- hydroxylated (-111) facet of m-HfO<sub>2</sub> bearing 2.3 terminal and 2.3 bridging OH groups plus 2.3 adsorbed H<sub>2</sub>O per nm², O atom (bonded to O and 2 Hf of the surface) of adsorbed atomic O, adsorption density 0.76 nm⁻²: r²SCAN ΔSCF on r²SCAN+rVV10 geometries (remark: its lab check passed, but had no case like this) initial-state term of ΔE<sub>B</sub>(O 1s) relative to the substrate line 2.07 eV